The reaction Ta-O + H2S → Ta-SH + H-O of one molecule with one Ta-O bond in Ta<sub>2</sub>O<sub>5</sub> in non-crystalline form (at the activated complex for one 1.94 Å bond taken because it yields a low product, the attacked Ta being bonded to 6 O and the leaving O to 2 Ta at an angle of 133° to that bond) was studied in r2SCAN+rVV10 (remark: a learned potential made the glass; other bonds change too; the attacked bond doesn't fully break; a higher saddle may lie on the way), where its net Bader charge of the tantalum atom under attack equals 2.96 e, its QTAIM charge of the leaving O atom equals -1.16 e, its Bader charge q of the S from the incoming molecule equals -0.28 e and its net Bader charge on the transferring H equals 0.35 e.